Calculated properties

Crystal	Symmetry	Case	Functional	Remark	log₁₀ c_eq (dissolved He atoms per host atom, T = 100 °C)	log₁₀ c_eq (dissolved He atoms per host atom, T = 400 °C)	log₁₀ c_eq (dissolved He atoms per host atom, T = 800 °C)
Pt	Fm-3m	He–vacancy complex, vacancies in equilibrium, under 1 bar of He, if no compound forms	PBEsol on rescaled r2SCAN geometries	not checked against measurements; run without spin, though r2SCAN would give the crystal moments	-34.4	-21.8	-15.9
Al1 Ir1	Pm-3m	point defect He_i, under 1 bar of He, if no compound forms	RPBE on rescaled r2SCAN geometries	not checked against measurements; the real crystal is probably full of vacancies, unlike this ideal one	-84.4	-49.4	-33.2
Pd	Fm-3m	He–vacancy complex, vacancies in equilibrium, under 1 bar of He, if no compound forms	DFT-r2SCAN	not checked against measurements; run without spin, though r2SCAN would give the crystal moments	-36.9	-23.1	-16.6
Co	P6_3/mmc	He–vacancy complex, ferromagnetic, vacancies in equilibrium, under 1 bar of He, if no compound forms	RPBE	not checked against measurements	-60.7	-36.3	-24.9